Calculated properties

| compound | symmetry | case | functional | remark | result |
|---|---|---|---|---|---|
| FeSi-type cobalt monosilicide | - | Mo-on-Co substitution (Mo_Co) | GGA-PBEsol | not checked against measurements | change in formation energy at a hydrostatic volume change of -1.5% 227 meV; change in formation energy at a hydrostatic volume change of +1.5% -218 meV; change in formation energy at -2% biaxial strain in the (001) plane 380 meV; change in formation energy at +2% biaxial strain in the (001) plane -342 meV; change in formation energy at -1% strain under uniaxial stress along [100] 66 meV; change in formation energy at +1% strain under uniaxial stress along [100] -63 meV |
| polar orthorhombic (Pca21) ZrO2 with Sr on 3.12% of the cation sites and compensating vacancies on 1.56% of the O sites | - | (001) growth plane, +1% biaxial strain, disorder represented by a single quasi-random Zr31SrO63 supercell | GGA-PBEsol | not checked against measurements | lattice constant a 5.319 Å; lattice constant b 5.106 Å; lattice constant c 5.062 Å |
| bare TiN(100) | - | C atom (bonded to 2 H and 2 C; one of 2 alike) of intact adsorbed tricarbonyl(1,3-cyclohexadiene)ruthenium, coverage 0.86 per nm² | r²SCAN on r²SCAN+rVV10 geometries | - | Bader charge of C (ground state) 0.05 e; range of the initial-state C 1s shifts over the like atoms (highest less lowest) 0.19 eV |
| step from cyclo[CH(O)CHCHCHCHCHCHCH]* and O* (initial state) to cyclo[C(O)CHCHCHCHCHCHCH]* and OH* (final state) on the Cu(111) facet | - | - | rev-vdW-DF2 | - | C-H distance in the transition state (breaking bond) 1.32 Å; H-O distance in the transition state (forming bond) 1.31 Å; magnitude of the transition state's imaginary frequency (rigid slab) 1316 cm-1; net Bader charge on the adsorbate in the transition state -1.37 e; zero-point correction to the forward barrier -0.16 eV |
| wurtzite gallium nitride | P63mc | Sb-on-N substitution (Sb_N), charge +2, spin 1, about C1 symmetry, nucleus: Ga with 3 N at 1.91 to 1.92 Å and 1 Sb at 2.44 Å, 2.44 Å from the atom with the most spin | r²SCAN on HSE06 geometries | the ground state is unsure; the isotropic part lacks core polarization; in a test radical the isotropic part was over 25% off the all-electron value | isotropic ⁶⁹Ga hyperfine coupling a -38.4 MHz; axial ⁶⁹Ga hyperfine coupling b (A∥ = a + 2b) 1.82 MHz |
| hydroxylated (-111) surface of monoclinic HfO2 with 2.3 terminal and 2.3 bridging OH groups per nm² | - | Mo atom (bonded to 2 O and 2 Cl, and to 2 O of the surface) of intact adsorbed MoO2Cl2, 0.76 nm⁻² coverage | PBEsol ΔSCF on r²SCAN+rVV10 geometries | its lab check passed, but had no case like this; its calibration, in a metal, may not carry over; less sure, as electrons probably drifted into a level that the hole pulls down; functionals disagree widely; less sure for a transition metal in a compound | core-level Mo 3d5/2 binding energy (from the vacuum level of the adsorbate-free surface, calibrated to one measured line) 237.00 eV |
| monoclinic zirconia | - | vacancy on the O sublattice next to a Ge-on-Zr substitution (V_O–Ge_Zr), charge 0, on the O site with 3 Zr at 2.05 to 2.16 Å, atom: Zr with 6 O at 2.02 to 2.17 Å, 2.2 Å from the defect | r²SCAN ΔSCF | such values missed their lab check, which had only other elements | core-level Zr 3d binding-energy shift (relative to the perfect crystal) 0.22 eV; initial-state part of the Zr 3d shift (relative to the perfect crystal) 0.27 eV; final-state (screening) part of the Zr 3d shift (relative to the perfect crystal) -0.05 eV |
| bare Ru(0001) surface | - | RuO4 adsorbed on a full inhibitor layer of 1,3-dimethylimidazol-2-ylidene (bound by IMe → C5H7N2* + ½ H2; 3.8 per nm²), less one molecule per cell,, 1.57 nm² surface unit cell | transition-state theory on rev-vdW-DF2//r²SCAN+rVV10 | not checked against measurements; with estimated vibrations | Arrhenius activation energy of molecular desorption (250 °C) 4.17 eV; log10 of the rate constant of molecular desorption in s⁻¹ (150 °C) -31.9; log10 of the rate constant of molecular desorption in s⁻¹ (250 °C) -22.4; log10 of the rate constant of molecular desorption in s⁻¹ (350 °C) -16.0 |
| regular O atom near the interface of amorphous Al2O3 on ZnO(11-20) | - | 0.8 Å into the amorphous Al2O3 from interface 2, total charge +1, reaction: O-H → H on another O, sought towards the channel's middle | r²SCAN + harmonic transition-state theory | one path at one site in one model; only H's modes are counted; no tunnelling; not checked against measurements | kinetic isotope effect on the forward rate, hydrogen over deuterium (at 125 °C) 3.3; kinetic isotope effect on the forward rate, hydrogen over deuterium (at 400 °C) 2.1 |
| a 4-layer stack of WS2 in AbA BcB CbC BcB stacking | - | sites lettered from the bottom, anions in capitals | DFT-LDA | not checked against measurements | valence band maximum relative to the vacuum above -5.323 eV; conduction band minimum relative to the vacuum above -4.331 eV |
| Be-doped wurtzite GaN with 12.5% cation substitution and compensating N vacancies on 4.17% of N sites | - | cell relaxed to zero stress, single Ga42Be6N46 SQS, all units switched together via the layered hexagonal phase | GGA-PBEsol | not checked against measurements | switching barrier 428.0 meV per formula unit; energy of the reversed state relative to the start, with the dopants left in place 25.7 meV per formula unit; spontaneous polarization (half the charge switched along c) 128.8 μC/cm² |
| gaseous GaCl(NEtMe) | - | name: chloro(ethylmethylamido)gallium | CCSD(T)//ωB97X-D3(BJ) | not checked against measurements | vertical ionization energy 8.22 eV; vertical electron affinity 1.65 eV; adiabatic electron affinity 2.37 eV; anion vertical detachment energy 2.97 eV |
| the gas-phase dissociative ionization e⁻ + InH2(tBu) → InH(tBu)⁺ + H + 2 e⁻ | - | - | PBE0-D3(BJ)//ωB97X-D3(BJ) | not checked against measurements | thermochemical threshold energy at 0 K 8.79 eV |
| Cp adlayer on Al-terminated Al3Ti(110) | - | 1.4 nm² surface supercell | rev-vdW-DF2 | not checked against measurements | mean formation energy per adsorbate (0.7 per nm², against CH4(g) and H2(g)) 5.18 eV; mean formation energy per adsorbate (1.4 per nm², against CH4(g) and H2(g)) 5.17 eV; mean formation energy per adsorbate (2.1 per nm², against CH4(g) and H2(g)) 5.21 eV; mean formation energy per adsorbate (2.9 per nm², against CH4(g) and H2(g)) 5.29 eV; mean formation energy per adsorbate (3.6 per nm², against CH4(g) and H2(g)) 5.39 eV; mean formation energy per adsorbate (4.3 per nm², against CH4(g) and H2(g)) 5.47 eV |
| Si3H8* → SiH3SiH2* + SiH3* over the Si-terminated (011) facet of IrSi (b < a < c) | - | - | harmonic transition-state theory on RPBE//rev-vdW-DF2 | an adsorbate has partly split; it probably has a faster way to split; only an estimate, as no saddle converged | log10 of the backward rate constant in s⁻¹ (300 °C, per site at unit coverages) -11.4 |
| the aqueous cleavage of the Mo-O bond of MoO2(OH)-OMoO2OH (a cluster model of MoO3) by acetic acid | - | 3 further explicit waters, etchant at 1 mol/L, a path on which the metal first binds the new group | ωB97M-V/C-PCM//B3LYP-D4 | this method missed its lab check; in ωB97M-V/SMD it lies below a neighboring minimum, so is no barrier from that side; includes the metal's uptake of water; the metal may hold too few waters; forms with a further bridge, which can be much lower, were left out | Gibbs energy of the first transition state relative to the separated reactants (Mo-O forms and H transfer, 25 °C) 12.3 kJ/mol; Gibbs energy of the fourth transition state relative to the separated reactants (Mo-O breaks, 25 °C) 24.9 kJ/mol |
| RuAl | Pm-3m | B trapped at a vacancy of Ru, B next to 7 Ru and 1 Al, one Al atom moved from its own site to a site of Ru | r2SCAN meta-GGA | - | vibrational energy ħω of B in the fixed host (lowest of three modes) 25 meV; vibrational energy ħω of B in the fixed host (middle of three modes) 25 meV; vibrational energy ħω of B in the fixed host (highest of three modes) 48 meV |
| amorphous-phase In2O3 | - | O atom (bonded to 3 In at 2.08 to 2.11 Å), defect-free, melt-quenched sample 1 | HSE06 on r²SCAN geometries | such values missed their lab check; a learned potential made the glass | quadrupole coupling C_Q of ¹⁷O 4.75 MHz |
| amorphous-phase Ga2O3 | - | O atom (of a hydroxyl; neighbours Ga at 1.94 Å (which has 5 O), Ga at 1.97 Å (5 O); H at 0.968 Å; 0.97 Å from the defect) at interstitial H (charge +1; as a hydroxyl; nearest metals Ga at 2.4 Å, Ga at 2.5 Å, Ga at 3.0 Å, Ga at 3.3 Å and Ga at 3.4 Å) | r2SCAN meta-GGA | such values missed their lab check; a learned potential made the glass; the sign means little, as η is near 1 | quadrupole coupling C_Q of ¹⁷O 7.76 MHz; field-gradient asymmetry η 0.90 |
| the gas-phase dissociative electron attachment e⁻ + Nb(NtBu)Cl2 → Nb(NtBu)Cl⁻ + Cl | - | - | B2GP-PLYP-D3(BJ)//ωB97X-D3(BJ) | not checked against measurements; a ground state's spin is unsure | thermochemical threshold energy at 0 K 3.73 eV |
| gaseous Hf(NH3) | - | name: amminehafnium | ωB97M-V//ωB97X-D3(BJ) | - | Hf 5d share of the orbital emptied by vertical ionization 91 %; share of the orbital emptied by vertical ionization that lies outside the free atoms' occupied shells 7 %; root-mean-square radius of the orbital emptied by vertical ionization 1.5 Å |
| IGZO (InGaZnO4) | P2/m | vacancy on the O sublattice next to a Li-on-Zn substitution (V_O–Li_Zn), Ga and Zn ordered in rows, charge 0, spin 1/2, on the O site with 3 In and 1 Zn at a mean 2.12 Å, about Cs symmetry, nucleus: In with 5 O at 2.13 to 2.19 Å, with the most spin | HSE06 hybrid DFT | this charge is never the stable one | quadrupole coupling eQVzz/h of ¹¹⁵In 170 MHz; field-gradient asymmetry η 0.13; net spin on the atom (in its Voronoi cell) 0.173 electrons; net s spin on the atom (in its PAW sphere) 0.047 electrons; net p spin on the atom (in its PAW sphere) 0.026 electrons; net d spin on the atom (in its PAW sphere) 0.008 electrons |
| aqueous half-reaction [Pt(OH)2(H2O)4]²⁺ + 2 H⁺ + 2 e⁻ ⇌ [Pt(H2O)4]²⁺ + 2 H2O | - | - | ωB97M-V/SMD//B3LYP-D4 with 12 explicit outer waters | the method's mean absolute error on like measurements is 0.19 V | standard reduction potential vs SHE 1.05 V |
| the gas-phase ion-pair formation e⁻ + GaMe(OH2) → Ga(OH2)⁺ + CH3⁻ + e⁻ | - | - | B2GP-PLYP-D3(BJ)//ωB97X-D3(BJ) | not checked against measurements | thermochemical threshold energy at 0 K 7.77 eV |
| the first transition state in the aqueous cleavage of the Si-N bond of Si(OH)3-N(CH3)2 (a cluster model of SiCN) by HF with H3O⁺ | - | 3 further explicit waters, etchant at 1 mol/L, its parts already together, associative path; at this point: Si-F forms and H transfer | B3LYP-D4/C-PCM | - | Si-N distance (bond to the leaving group) 1.884 Å; magnitude of the imaginary frequency 216 cm-1; Si-F distance (forming bond) 2.333 Å; angle between the forming bond and the bond to the leaving group 173 degrees |
| rhodium (Rh) | Fm-3m | free-standing (100) slab, 0.95 nm thick,, 5 monolayers, 300 K, transport along [011], projected onto atomic spheres | r2SCAN meta-GGA | - | share of the ballistic conductance (layer 1 from the top) 21.0 %; share of the ballistic conductance (layer 2 from the top) 20.6 %; share of the ballistic conductance (layer 3 from the top) 16.8 % |
| bare Mo(110) | - | reaction MoO2Br2 → MoO2Br* + Br* at a full inhibitor layer of acetylacetone (enol) (bound by Hacac → C5H7O2* + ½ H2; 3.3 per nm²), 1.54 nm² cell, gas at 10 Pa | transition-state theory on rev-vdW-DF2//r²SCAN+rVV10 | not checked against measurements; from a constrained structure, not a true saddle; the adsorbed precursor is ionized, so this holds only at about one per cell; the inhibitors move aside, over an unknown barrier; the top may be a constrained point on the way into the layer; with estimated vibrations | log10 of the net rate per site in s⁻¹, ignoring competing reactions (250 °C) -17.4; log10 of the net rate per site in s⁻¹, ignoring competing reactions (400 °C) -13.8; log10 of the net rate per site in s⁻¹, ignoring competing reactions (550 °C) -11.4 |
| substitutional N at the O site in a-InGaZnO with In:Ga:Zn = 3:2:1 | - | O site, original bond lengths Ga–O 1.91 Å, In–O 2.17 and 2.21 Å, Zn–O 2.24 Å, EF at the CBM, referenced to ½N2 and ½O2 | r2SCAN meta-GGA | a learned potential made the glass; not checked against measurements, and a related check on crystals missed; a single hole may be bound too weakly; one site in one model | formation energy (charge 0) 4.67 eV |
| hydrogen interstitial (H_i) in a-In-Ga-Zn-O with In:Ga:Zn = 2:1:2 | - | charge +1 (hydroxyl), O–In bond lengths 2.08 and 2.15 Å, H to next O 1.74 Å | r2SCAN meta-GGA | a learned potential made the glass; this method's wavenumbers just missed their lab check | harmonic O-H stretch wavenumber 3321 cm-1; O-H bond length 0.985 Å; Bader charge of H 0.61 e |
| gaseous SnF4(thf) | - | name: tetrafluoro(tetrahydrofuran)tin | ωB97M-V//ωB97X-D3(BJ) | - | change in the cation's energy on relaxing from the neutral's geometry (the cation is in loosely held pieces) -1.31 eV; change in the anion's energy on relaxing from the neutral's geometry (the anion is in loosely held pieces) -1.47 eV |
| germanium (space group Fd-3m) substitutionally doped with boron to 2.0×10²⁰ atoms/cm³ (0.463 atomic percent) | - | neutral dopants in a periodic supercell, undoped r2SCAN lattice parameters | r2SCAN meta-GGA | not checked against measurements | theoretical change in the band gap from the dopants' lattice strain alone 0.015 eV |
| gas-phase reaction Cu(NEt2) → Cu(NHEt) + C2H4 | - | - | ωB97M(2)//PBE0-D3(BJ) | not checked against measurements | reaction enthalpy at 298 K 84.3 kJ/mol |